Calculated properties

Calculations on a short-circuited TiN(111)/ZrO2(001)/TiN(111) capacitor with a polar Pca2_1 film and Ti-terminated electrodes (8 cation planes thick, rock-salt TiN strained to fit the film, abrupt single-domain model, polarization counted from cubic fluorite, with 1/2 O added for each outermost cation at its top interface, polarized toward the top interface) with LDA on r2SCAN+rVV10 geometries (remark: not checked against measurements; includes any change in the interface's reconstruction) yield an excess-oxygen formation energy at the initially stoichiometric interface (uncorrected, chemical potential set by O2 at 0 K) of -5.97 eV per O added. Calculations on an extra Li atom in amorphous TaC (relaxed from the largest voids, mean over sites) with PBEsol on r2SCAN geometries (remark: not checked against measurements; a learned potential made the glass; the glass settled further at some sites; an estimate, as the glass settled further at some sites) yield a solution energy relative to bulk Li of -1.16 eV. With rev-vdW-DF2//r2SCAN+rVV10, we obtain for the reaction H(g) + SiH3* → SiH2* + H2(g) (abstraction by a radical) at a surface C atom on diamond(001)-2×1 with H on all other surface sites (adjacent C-H group, surface supercell of 1.01 nm²) (remark: r2SCAN+rVV10 missed its lab check on barriers; no saddle was found) an E_a,overall incl. desorption (largest energy increase from any state to a later one) of 0.05 eV. With DD-PBE0 on HSE06 geometries, we obtain for the Al_Hf-In_Hf associate in monoclinic HfO2 (charge -1, spin 1/2, about C1 symmetry, nucleus: Al with 6 O at 1.84 to 2.18 Å, part of the defect, 1.87 Å from the atom with the most spin) (remark: this charge is never the stable one; the isotropic part lacks core polarization) a ²⁷Al isotropic hyperfine coupling constant of -14.5 MHz and a b(²⁷Al) = (A_∥ − A_iso)/2 of 0.92 MHz. With optB86b-vdW on r2SCAN geometries, we obtain for cobalt diffusion by exchange with a vacancy in nickel silicide Ni2Si [#62] (substitutional on the Ni site, paired with a Ni vacancy, b < a < c setting) (remark: the same calculation in r2SCAN missed its lab check) an E_a for diffusion at constant c_v of 1.28 eV. Calculations on three-reactant thermal ALD of nickel on the Ni(111) facet, with a Ni(CH2CHCH2)2 dose, then a HI dose, then a H2 dose (doses: 10 Pa for 2 s then 100 Pa for 10 s then 100 Pa for 10 s, with 5 s purges) with a mean-field microkinetic model on rev-vdW-DF2 (worse than guessing on published processes) (remark: this model missed its lab check; the model has no sink for the precursor's carbon, so any that stays limits growth; by-products leave only because the model's crowding weakens their binding; unlimited, CVD-like growth from an endless supply of gas, with solid C favoured) yield a net Ni atom uptake per ALD cycle at 300 °C of 3.5 atoms/nm² and a net Ni atom uptake per ALD cycle at 400 °C of 6.8 atoms/nm². With r2SCAN+rVV10, we obtain for planar-constrained hexagonal h-AlN with 12.5% of the cations replaced by Be and 12.5% by Ge (0 GPa, Al36Be6Ge6N48 quasirandom supercell, single configuration) an effective coordination number of nitrogen of 4.3 and a mean bond length around N of 1.911 angstrom. With ωB97M-V/SMD//B3LYP-D4 with 12 explicit outer waters plus a DLPNO-CCSD(T) correction found without them, we obtain for the aqueous equilibrium [Pt(SO4)(H2O)3] ⇌ [Pt(SO4)(OH)(H2O)2]⁻ + H⁺ (ligand, in any protonation state: sulfate) (remark: the same calculation in ωB97M-V/SMD missed its lab check; the method's mean absolute error on like measurements is 1.9 log units) a pKa value at 25 °C of 5.2. Calculations on the Be_Zn-v_Zn associate in zincite (ZnO) (at the global minimum of its migration energy profile) with r2SCAN (remark: a rival form or path lies close; not checked against measurements) yield a relaxation volume of the defect with charge -2, electron chemical potential at the VBM of -12.2 Å³ and a relaxation volume for q = -2, E_F at the CBM of -15.5 Å³. Calculations on Tc on Ge's site in rutile GeO2 [P42/mnm] (charge +1, spin 1, about C2h symmetry, nucleus: O with 1 Tc at 1.91 Å and 2 Ge at 1.91 Å, 1.91 Å from the atom with the most spin, mean of 2 alike) with r2SCAN on HSE06 geometries (remark: the ground state is unsure; in a test radical the isotropic part was over 25% off the all-electron value) yield an a_iso(¹⁷O) of 1.73 MHz and an anisotropic ¹⁷O hyperfine coupling constant b (A∥ = a + 2b) of 2.65 MHz. Calculations on interstitial N near the interface of HfO2/SiO2 on Si(001) (model 2) (0.3 Å into the amorphous SiO2 from interface 3, the second interface of SiO2 with HfO2, bonded to 1 Hf + 1 O + 1 Si at charge 0, bonded to 1 O + 2 Si at charge -1, Fermi level at the VBM of Si, against N2 molecules) with HSE06 (remark: one site in one model; its depth differs with its charge; not checked against measurements) yield a ΔH_f (q = -1) of 3.23 eV. Calculations on an F atom (bonded to W, and to Al of the surface; accepting an H bond from N) of intact adsorbed WF6 on AlN(10-10) with one OH on each surface Al atom and one H on each surface N atom (at a coverage of 1.08/nm²) with r2SCAN+rVV10 (remark: the surface is metastable, as it has a lower form; partly dissociated, with a bond stretched by over 18%; at best metastable, as a reacted form is lower; a bond of the surface opens) yield a F–W bond length of 2.19 angstrom, a F–Al bond length to the surface of 1.80 angstrom, a hydrogen-bond distance to the H of the donor N–H group of 2.10 angstrom and a height above the topmost non-hydrogen atom of the adsorbate-free surface of -0.1 angstrom. With r2SCAN, we obtain for AlSb (F-43m) with Si on 6.25% of the Al sites (1.1×10²¹ cm⁻³) (periodic array of neutral dopants, at the undoped r2SCAN+rVV10 lattice, no spin-orbit coupling) (remark: not checked against measurements) a calculated intrinsic band gap of the host material of 1.469 eV. Calculations on H_i in a-In-Si-O (In:Si = 5:1) (155-atom cell, configuration 2, Fermi energy at the conduction band edge, ½H2 reference) with HSE06 (remark: a learned potential made the glass; not checked against measurements; includes a lasting rearrangement of the glass) yield a formation energy at the energetically preferred site for a hydroxyl beside a pair of trapped electrons, net charge -1 of -0.41 eV. With r2SCAN+rVV10, we obtain for the etch step *ZrF2 + *O + HF(g) → *ZrF2-F + *O-H (HF splitting its H-F bond; once the site has reacted with 2 HF) on clean m-ZrO2 (001) surface (computational cell spanning 1.07 nm² in the surface plane) (remark: not checked against measurements; other bonds change too; the surface is metastable, as it has a lower form) a reaction energy E_rxn of product formation at the best site located, referenced to infinitely separated reactants of -1.66 eV. Calculations on an H atom (neighbours Ga at 1.63 Å (which has 3 O), In at 2.27 Å (5 O); nearest O at 2.63 and 2.65 Å) at an O vacancy holding one H (charge 0; as H on metal; the missing O was bonded to 3 Ga; nearest metals Ga at 1.6 Å, Ga at 1.9 Å, Ga at 2.3 Å, In at 3.3 Å and In at 3.7 Å) in amorphous indium gallium oxide with an atomic In:Ga ratio of 1:2 with LAK on r2SCAN geometries (remark: not checked against measurements; a learned potential made the glass; it may ionize in a larger cell; this form is never the stable one in HSE06) yield a ¹H isotropic hyperfine coupling constant of 164 MHz, a ¹H hyperfine interaction along the principal axis of weakest coupling of 160 MHz, an intermediate-magnitude principal value of the ¹H hyperfine tensor of 163 MHz and a largest-magnitude principal value of the ¹H hyperfine tensor of 171 MHz. Calculations on the aqueous cleavage of the Si-O bond of Si(CH2NH2)(OH)2-OSiH3 (a cluster model of a low-k film or a silane's monolayer) by acid hydrolysis with H3O⁺ (3 further explicit waters, etchant at 1 mol/L, associative path) with PBE0-D3(BJ)/SMD//B3LYP-D4 (remark: this method missed its lab check) yield a ΔG_RC relative to isolated reactants (T = 25 °C) of -46.7 kJ/mol, a Gibbs energy of the addition intermediate at 25 °C measured from the isolated reactants of 22.3 kJ/mol and a G_rel of the product complex (25 °C, reference: infinitely separated reactants) of -33.6 kJ/mol. With binary-encounter-Bethe (BEB) theory on G0W0 levels//ωB97X-D3(BJ), we obtain for gaseous SnCl3(NHtBu) (name: (tert-butylamido)trichlorotin) (remark: not checked against measurements) a total electron ionization cross section at 10 eV of 0.0339 Å², a total electron ionization cross section at 12 eV of 0.340 Å², a total electron ionization cross section at 15 eV of 3.30 Å², a total electron ionization cross section at 20 eV of 9.78 Å², a total electron ionization cross section at 30 eV of 18.8 Å² and a total electron ionization cross section at 50 eV of 25.9 Å². With r2SCAN, we obtain for the B_Ga-v_Ga associate in wurtzite GaN [#186] (charge -1, C1 symmetry, local vibrational mode: the 4th highest of 6 found about its light atoms, in a phonon gap) a KE(defect B)/KE(mode) of 0.23, a squared amplitude of the normalised mass-weighted eigenvector on one N atom at a distance of 1.64 Å from the defect B of 0.19, a squared amplitude of the normalised mass-weighted eigenvector on one N atom at a distance of 1.66 Å from the defect B of 0.14, a squared amplitude of the normalised mass-weighted eigenvector on one N atom at a distance of 1.68 Å from the defect B of 0.13, a squared amplitude of the normalised mass-weighted eigenvector on one N atom at a distance of 1.59 Å from the defect B of 0.12 and a polar angle θ of the displacement relative to c (defect B) of 54 °. Calculations on Cl-substituted cubic SrTiO3 (Pm-3m) ([Cl] = 2.1×10²¹ cm⁻³, 4.17% of O sites) (neutral dopants on a regular lattice, r2SCAN cell of the dopant-free crystal, SOC off) with HSE06 on r2SCAN geometries (remark: this method missed its lab check; forms that distort the whole host were lower) yield an optical effective mass for the same electron doping modeled by a rigid Fermi-level shift in the undoped host of 0.729 m0 and an unscreened plasma frequency ħω_p (rigid-band model of the undoped host, same electron density) of 1.99 eV. Calculations on a surface Sn atom (bonded to 5 O, and to Cl of the adsorbate; 1.3 Å below the adsorbate-free surface's top heavy atom) beside reacted SiMe3Cl (split into C3H9Si (on O) and Cl (on Sn)) on bare rutile SnO2(110) (coverage 0.78 per nm²) with r2SCAN on r2SCAN+rVV10 geometries (remark: other products may be lower) yield a Bader charge on Sn in the ground state of 2.47 e. With PBE0-D3(BJ)//ωB97X-D3(BJ), we obtain for gaseous MoH3Cl (remark: the singlet is spin-contaminated, so the true gap may be twice this) a singlet–triplet splitting E(S) − E(T) of 44.8 kJ/mol. With r2SCAN+rVV10, we obtain for polar orthorhombic (Pca21) Hf0.5Zr0.5O2 with uncompensated vacancies on 3.12% of the O sites ((001) film at -2% biaxial strain, one quasi-random Hf16Zr16O62 cell, uniform polarization reversal with oxygen crossing the cation planes, through Pbcm) (remark: this method missed its lab check; real films switch at far lower fields) an ideal coercive field from the steepest point of the switching energy profile, forward of 17.4 MV/cm and an E_c,int from the path's maximum slope, backward direction of 17.2 MV/cm. Calculations on a single Cr adatom at an A step (with a square microfacet) of Ru(0001) with transition-state theory on r2SCAN+rVV10 with PBEsol's prefactor (remark: this method missed its lab check on barriers; the program warned about an electronic state; functionals disagree on its spin; the slab's magnetism may be an artefact) yield a hopping rate per path for step descent at 25 °C of 190000 s⁻¹, a hopping rate per path for step descent at 100 °C of 6.7e+06 s⁻¹, a hopping rate per path for step descent at 250 °C of 3.9e+08 s⁻¹ and a hopping rate per path for step descent at 400 °C of 3.8e+09 s⁻¹. Calculations on a surface O atom (bonded to Si, and to W of the adsorbate; 0.3 Å below the adsorbate-free surface's top heavy atom) beside the adsorbed product of the step O-WCl4* + AlMe3 → O-WMeCl3* + AlMe2Cl (earlier: WCl5 binds at O-H and loses Cl as HCl) on (101)-oriented α-cristobalite SiO2 with a single-silanol surface concentration of 4.9 × 10¹⁴ cm⁻² (at a coverage of 0.61/nm²) with HSE06 ΔSCF on r2SCAN+rVV10 geometries (remark: its lab check passed, but had no case like this; the product may have lower forms) yield a binding energy E_b of the oxygen 1s level with respect to the vacuum level of the surface without adsorbates (calibrated to one measured line) of 537.81 eV and an oxygen 1s core-electron binding energy shift (ΔCEBE) from the same level in the substrate of -0.14 eV. Calculations on an In atom (bonded to 6 O and 1 H; to 6 O without the defect; 2.02 Å from the defect) at interstitial H (charge -1; as H on metal; nearest metals Ga at 1.5 Å, In at 2.0 Å, In at 2.8 Å, Ga at 3.1 Å and In at 3.5 Å) in amorphous In-Ga oxide (In:Ga = 1:1) with HSE06 on r2SCAN geometries (remark: such values missed their lab check, which had only other elements; a learned potential made the glass; usually not the lowest form at this charge) yield an indium-115 quadrupolar coupling C_Q of 204 MHz. With ωB97X-D3(BJ), we obtain for gaseous VH(OEt)3⁺ (triplet, rearranged, cation of: triethoxohydridovanadium) a shortest V–H distance of 2.687 angstrom and a shortest V–O distance of 1.715 angstrom. With LDA, we obtain for Hf0.75Zr0.25O2 (polar orthorhombic Pca2₁) doped with Ca on 3.12% of the cation sublattice and charge-balanced by vacancies on 1.56% of O sites (σ = 0, Hf23Zr8CaO63 SQS (one configuration), homogeneous P reversal through Pbcm, O anions traversing the metal planes) (remark: not checked against measurements) a ΔE_sw (switching barrier) of 155.7 meV per formula unit, an energy of the switched state referenced to the as-built state, dopants staying on the same sites of -1.7 meV per formula unit and a switched charge density along c divided by two (P_s) of 65.9 μC/cm2. With CCSD(T)//ωB97X-D3(BJ), we obtain for the gas-phase dissociation Te(tBu)Cl → Te(tBu) + Cl (remark: not checked against measurements) a bond dissociation energy D_0 of 2.70 eV. With transition-state theory with Eckart tunneling on ωB97M-V//ωB97X-D3(BJ), we obtain for the gas-phase protolysis SiClI2CH3 + HI → SiClI3 + CH4 (remark: this method missed its lab check on rates) a log₁₀ reaction probability per collision (100 °C, high-pressure limit) of -35.1, a log₁₀ reaction probability per collision (200 °C, high-pressure limit) of -28.7, a log₁₀ reaction probability per collision (300 °C, high-pressure limit) of -24.5 and a log₁₀ reaction probability per collision (400 °C, high-pressure limit) of -21.6. Calculations on the Co_Hf defect in hafnon (HfSiO4) (charge +1, spin 3, about C1 symmetry, nucleus: Co with 5 O at 1.93 to 2.13 Å, part of the defect and with the most spin) with PBEsol on HSE06 geometries (remark: transition-metal guests' couplings missed their lab check; a lower, rearranged state exists; the ground state is unsure; the orbital term is left out, and may be large) yield a one-third of the trace of the ⁵⁹Co hyperfine tensor of -94.5 MHz and a ⁵⁹Co anisotropic HFCC T (A_∥ = a_iso + 2T) of 10.4 MHz. Calculations on Mg on Ti's site next to a vacancy of O in rutile TiO2 [P42/mnm] (charge -1, spin 1/2, about C1 symmetry, nucleus: Ti with 6 O at 1.97 to 2.05 Å, with the most spin) with PBEsol on HSE06 geometries yield a ∫(ρ↑ − ρ↓) dV over the atom's Voronoi cell of 0.385 electrons.